DFT results

RPBE run on face-centered cubic platinum, V_Pt-mediated Au_Pt diffusion, path: the lowest for long-range travel finished: migration energy = 1.12 eV
DFT-r2SCAN run on diffusion of the pair of substitutional Co and a vacancy on Al sites in bulk CsCl-type RhAl (remark: not checked against measurements) finished: E_m = 2.61 eV
PBEsol on r2SCAN geometries run on Mo3Al in Pm-3n, Pd migration by the vacancy mechanism, on Mo's site, paired with a vacancy of Mo (remark: not checked against measurements; an upper bound; activation energies built on it missed their lab check) finished: migration energy along [010] = 3.43 eV, upper bound on the migration barrier for three-dimensional diffusion = 3.85 eV, peak energy of the highest impurity–vacancy exchange step, measured from the most strongly bound impurity–vacancy pair = 2.57 eV
DFT-r2SCAN run on cubic gallium arsenide, V_Ga-mediated Sc_Ga diffusion, path: the lowest for long-range travel, charge -3 finished: migration energy = 2.03 eV
PBEsol on r2SCAN geometries run on Ta4N3 in I4/mmm, diffusion of interstitial Nb, rock-salt (B1) derivative with ordered vacancies (remark: not checked against measurements) finished: migration barrier within the (001) plane = 2.20 eV, activation energy for migration in three dimensions = 3.04 eV, dissolution energy of Nb at the rate-limiting saddle point (reference: bulk niobium) = 10.95 eV
PBEsol on r2SCAN geometries run on niobium nitride in P-6m2, diffusion of interstitial Cd (remark: not checked against measurements; a lower, disordered structure isn't counted) finished: migration barrier within the (001) plane = 1.96 eV, activation energy for migration in three dimensions = 2.64 eV, dissolution energy of Cd at the rate-limiting saddle point (reference: bulk cadmium) = 15.79 eV, energy cost of the true interstitial over the most stable form, where it replaces a host atom on its site = 1.02 eV, activation energy for migration as a true interstitial, with no stop on a host atom's site = 1.62 eV
DFT-r2SCAN run on iridium monosilicide in Pnma, Ni diffusion via vacancies, Si-site species + V_Si pair, cell setting with b < a < c (remark: not checked against measurements; an upper bound; activation energies built on it missed their lab check) finished: migration energy along [010] = 0.61 eV, upper bound on the migration barrier for three-dimensional diffusion = 1.54 eV, peak energy of the highest impurity–vacancy exchange step, measured from the most strongly bound impurity–vacancy pair = 0.35 eV
PBEsol on r2SCAN geometries run on hafnium diboride in P6/mmm, diffusion of interstitial Ag (remark: not checked against measurements; a lower path may be missing) finished: migration barrier within the (001) plane = 3.83 eV, upper bound on the migration barrier for three-dimensional diffusion = 4.07 eV, activation energy for migration as a true interstitial, with no stop on a host atom's site = 0.18 eV